DFT results

crystal & symmetry & case & theory & result \\
\hline
Sr4AgAu & P4/mmm & - & r2SCAN & magnetic moment 0.02 μB per atom \\
La4 N2 P1 Sb2 & C2/m & - & r2SCAN+rVV10 & shear modulus 23.1 GPa; Young's modulus 58.5 GPa; Poisson ratio 0.26; density 5.40 g/cm³; hydrostatic bulk modulus 38.1 GPa; universal anisotropy index 1.4 \\
Cl6 La1 Pu1 Rb1 & P-31c & - & HSE06 & calculated band gap 1.67 eV \\
Cu2 Na1 S6 U2 & P-1 & - & r2SCAN & formation energy -1.31 eV per atom \\
Ag1 Se6 Ti3 & R-3 & - & r2SCAN & shear modulus 24.2 GPa; Young's modulus 61.7 GPa; Poisson ratio 0.27; density 5.40 g/cm³; hydrostatic bulk modulus 41.2 GPa; universal anisotropy index 1.9 \\
Au1 Ti1 & P4/mmm & - & r2SCAN & permittivity at 633 nm (ε1) -1.0; permittivity at 633 nm (ε2) 14 \\
Ba1 In2 Sb4 & Pnma & - & r2SCAN+rVV10 & mean Bader basin volume (Ba) 29.0 Å³; mean Bader basin volume (In) 25.4 Å³; mean Bader basin volume (Sb) 37.0 Å³ \\
Pa1 Rb3 Se6 Sr2 & C2/m & - & r2SCAN+rVV10 shifted to the HSE06 gap & refractive index at long wavelengths 2.13; electronic permittivity 4.53; refractive index at 589 nm 2.25; birefringence at long wavelengths 0.053; birefringence at 589 nm 0.074; Abbe number 11 \\
Hf1 K2 Se3 & C2/m & - & HSE06 & calculated band gap 2.83 eV \\
LaRhPdSbAs & P4/nmm & 121Sb Mössbauer spectrum & r2SCAN & isomer shift against InSb (Sb) 1.01 mm/s; quadrupole coupling (Sb) 7.18 mm/s; field gradient Vzz (Sb) -16.4 ×10²¹ V/m²; field gradient's asymmetry (Sb) 0.00 \\
Ga2 Mg1 Pd1 & Cmcm & - & r2SCAN & mean Bader basin volume (Mg) 6.5 Å³; mean Bader basin volume (Pd) 23.9 Å³; mean Bader basin volume (Ga) 18.6 Å³ \\
Cu1 Sr1 Zn3 & Cmcm & - & r2SCAN & absorption of a small sphere in water (400 to 700 nm) 20 μm²/μm³; absorption of a small sphere in water (700 to 1350 nm) 3.3 μm²/μm³ \\
Ir4 Sb1 Sn3 Sr2 & P-4m2 & - & r2SCAN & field gradient Vzz (Sr) 1.68 ×10²¹ V/m²; field gradient's asymmetry (Sr) 0.43; quadrupole coupling size (Sr) 12.4 MHz; highest NQR line (Sr) 2.04 MHz; field gradient Vzz (Sb) -11.5 ×10²¹ V/m²; field gradient's asymmetry (Sb) 0.00 \\
Co6 Hf5 Zn1 & Immm & - & r2SCAN & field gradient Vzz (Zn) -0.74 ×10²¹ V/m²; field gradient's asymmetry (Zn) 0.39; quadrupole coupling size (Zn) 2.18 MHz; highest NQR line (Zn) 0.637 MHz \\
RbK2GaSb2 & Ibam & 121Sb Mössbauer spectrum & r2SCAN+rVV10 & isomer shift against InSb (Sb) 0.51 mm/s; quadrupole coupling (Sb) 10.23 mm/s; field gradient Vzz (Sb) -23.3 ×10²¹ V/m²; field gradient's asymmetry (Sb) 0.52 \\
O9 Pa1 Rb2 Si3 & P63/m & - & r2SCAN & calculated least direct gap 1.14 eV; calculated band gap with spin-orbit coupling 0.97 eV \\
Fe4 Hf5 Zn1 & P4/mmm & - & r2SCAN & bulk modulus 141 GPa \\
CrPSe2S2 & C2/m & - & r2SCAN+rVV10 & formation energy -0.53 eV per atom \\
Cu5 Pt1 & Cm & - & r2SCAN & states at the Fermi level per eV per atom of its element (Pt 5d) 0.34; states at the Fermi level per eV per atom of its element (Cu 3d) 0.11 \\
Al8 C3 N4 & R-3m & - & r2SCAN & mean Bader charge (Al) 2.43 e; mean Bader charge (C) -3.18 e; mean Bader charge (N) -2.47 e \\
Al1 Ga2 La1 & Ama2 & - & r2SCAN & resistivity times mean free path along worst axis 38.5 ×10⁻¹⁶ Ω m² \\
(H3O)SbF6 & I213 & - & r2SCAN+rVV10 & electrons per atom (filled shells, Sb 5s) 0.6; band centre from the valence band top (filled shells, Sb 5s) -6.70 eV; electrons per atom (filled shells, Sb 5p) 0.8; band centre from the valence band top (filled shells, Sb 5p) -3.47 eV; electrons per atom (filled shells, O 2p) 4.9; band centre from the valence band top (filled shells, O 2p) -4.12 eV \\
Rb4U3Si4O17 & C2/m & - & HSE06 & sizes of the largest moments within atomic spheres (U) 1.67 μB \\
Sr3PdBi3 & C2/m & - & r2SCAN+rVV10 & volume 32.0 Å³ per atom \\
In1 Pd1 Pt1 Zr1 & F-43m & - & r2SCAN & electrons per atom (filled shells, In 5s) 1.1; band centre from the Fermi level (filled shells, In 5s) -6.62 eV; electrons per atom (filled shells, In 5p) 2.4; band centre from the Fermi level (filled shells, In 5p) -3.46 eV \\
Ir2 Rh1 W1 & Amm2 & - & r2SCAN & plasma frequency 4.46 eV; rms Fermi velocity 4.27 ×10⁵ m/s; resistivity times mean free path 11.4 ×10⁻¹⁶ Ω m²; lowest plasma frequency 4.20 eV; highest plasma frequency 4.61 eV; resistivity times mean free path along best axis 10.4 ×10⁻¹⁶ Ω m² \\
Br3 K1 V1 & P63/mmc & - & r2SCAN+U+rVV10 shifted to the HSE06 gap & refractive index at 589 nm (across c) 1.85; refractive index at 589 nm (along c) 1.90 \\
Mo1 Nb6 Ta2 & P-1 & - & r2SCAN & permittivity at 633 nm (ε1) -2.5; permittivity at 633 nm (ε2) 20 \\
Cl6 Li1 Os1 Tl1 & P-31c & - & r2SCAN+rVV10 shifted to the HSE06 gap & refractive index at long wavelengths 2.13; electronic permittivity 4.54; refractive index at 589 nm 2.16; birefringence at long wavelengths 0.011; birefringence at 589 nm 0.494; onset of direct absorption at 1 per μm 1.61 eV \\
Cl6 Hg2 Rb1 U1 & P-3m1 & - & r2SCAN+rVV10 & electron effective mass 23.00 electron masses \\
Ga2Al & P4/mmm & - & r2SCAN & mean Bader charge (Ga) -0.42 e; mean Bader charge (Al) 0.85 e \\
Ag1 Sn2 & I4/mcm & - & r2SCAN & plasma frequency 7.02 eV; rms Fermi velocity 10.7 ×10⁵ m/s; resistivity times mean free path 11.3 ×10⁻¹⁶ Ω m²; lowest plasma frequency 6.89 eV; highest plasma frequency 7.29 eV; resistivity times mean free path along best axis 10.7 ×10⁻¹⁶ Ω m² \\